Calculations on Yb₂YTaO₇ (Cmcm) with r2SCAN yield a mean Bader basin volume (Yb) of 12.0 Å³, a mean Bader basin volume (Y) of 12.7 Å³, a mean Bader basin volume (Ta) of 8.9 Å³ and a mean Bader basin volume (O) of 13.6 Å³. With r²SCAN+U+rVV10, we obtain for Cu₂Fe₂Br₇ (C2/c) a mean Bader basin volume (Cu) of 14.1 Å³, a mean Bader basin volume (Fe) of 14.2 Å³ and a mean Bader basin volume (Br) of 37.2 Å³. With r2SCAN, we obtain for V2WIr5 (Pbam) a mean Bader basin volume (V) of 8.7 Å³, a mean Bader basin volume (W) of 13.5 Å³ and a mean Bader basin volume (Ir) of 16.3 Å³. Calculations on Hf₂Pd₂Cu₂InAl (P4̄m2) with r2SCAN yield a mean Bader basin volume (Hf) of 13.6 Å³, a mean Bader basin volume (Pd) of 21.4 Å³, a mean Bader basin volume (Cu) of 15.7 Å³, a mean Bader basin volume (In) of 18.1 Å³ and a mean Bader basin volume (Al) of 9.7 Å³. With r2SCAN, we obtain for Mg₂CrRh₅B₂ (P4/mbm) a mean Bader basin volume (Mg) of 5.3 Å³, a mean Bader basin volume (Cr) of 10.5 Å³, a mean Bader basin volume (Rh) of 18.5 Å³ and a mean Bader basin volume (B) of 7.2 Å³. With r2SCAN, we obtain for CaPdP (I4₁md) a mean Bader basin volume (Ca) of 13.3 Å³, a mean Bader basin volume (Pd) of 22.6 Å³ and a mean Bader basin volume (P) of 23.1 Å³. With r2SCAN, we obtain for BaSrAu (Pbca) a mean Bader basin volume (Ba) of 35.1 Å³, a mean Bader basin volume (Sr) of 31.0 Å³ and a mean Bader basin volume (Au) of 55.7 Å³. Calculations on CuSbS2 (C2/c) with r²SCAN+rVV10 yield a mean Bader basin volume (Cu) of 21.0 Å³, a mean Bader basin volume (Sb) of 25.5 Å³ and a mean Bader basin volume (S) of 27.9 Å³. Calculations on Sc₄Rh₂Au (R3̄m) with r2SCAN yield a mean Bader basin volume (Sc) of 11.8 Å³, a mean Bader basin volume (Rh) of 31.1 Å³ and a mean Bader basin volume (Au) of 25.5 Å³. Calculations on CrV2O5 (Cc) with r²SCAN+U yield a mean Bader basin volume (Cr) of 7.7 Å³, a mean Bader basin volume (V) of 7.5 Å³ and a mean Bader basin volume (O) of 11.7 Å³. With r2SCAN, we obtain for Sr₇H₁₂At₂ (P6̄) a mean Bader basin volume (Sr) of 19.3 Å³, a mean Bader basin volume (H) of 13.2 Å³ and a mean Bader basin volume (At) of 43.0 Å³. Calculations on Sr₈Rh₃TiO₁₆ (I4̄2m) with r2SCAN yield a mean Bader basin volume (Sr) of 16.3 Å³, a mean Bader basin volume (Rh) of 10.4 Å³, a mean Bader basin volume (Ti) of 6.6 Å³ and a mean Bader basin volume (O) of 13.4 Å³. With r2SCAN, we obtain for BaSrCu₂P₂ (P3̄m1) a mean Bader basin volume (Ba) of 25.8 Å³, a mean Bader basin volume (Sr) of 18.3 Å³, a mean Bader basin volume (Cu) of 17.0 Å³ and a mean Bader basin volume (P) of 26.9 Å³. Calculations on SrMnTi(PO₄)₃ (Cc) with r²SCAN+U yield a mean Bader basin volume (Sr) of 18.7 Å³, a mean Bader basin volume (Mn) of 7.8 Å³, a mean Bader basin volume (Ti) of 6.8 Å³, a mean Bader basin volume (P) of 2.8 Å³ and a mean Bader basin volume (O) of 15.9 Å³. With r2SCAN, we obtain for Pb3(AsO4)2 (P21/c) a mean Bader basin volume (Pb) of 21.7 Å³, a mean Bader basin volume (As) of 7.8 Å³ and a mean Bader basin volume (O) of 14.9 Å³. Calculations on ScHf₂Zn₃ (P4/mmm) with r2SCAN yield a mean Bader basin volume (Sc) of 12.0 Å³, a mean Bader basin volume (Hf) of 17.0 Å³ and a mean Bader basin volume (Zn) of 20.4 Å³.